{"formula": "a-InGaZnO4 (low density, 4.75 g/cc)", "case": "Ga atom (with a share of the trapped electrons; neighbours O at 1.83, 1.93 and 2.04 Å; nearest metal In at 2.81 Å; 1.52 Å from the defect) at an O vacancy (charge 0; the missing O was bonded to 1 In and 2 Ga; nearest metals Ga at 1.5 Å, In at 1.9 Å, Ga at 2.7 Å, Zn at 3.2 Å and Zn at 3.3 Å)", "xc": "LAK on r2SCAN geometries", "remark": "such values missed their lab check; a learned potential made the glass", "⁷¹Ga quadrupole coupling C_Q (eQV_zz/h) [MHz]": 26.3, "η_Q": 0.73}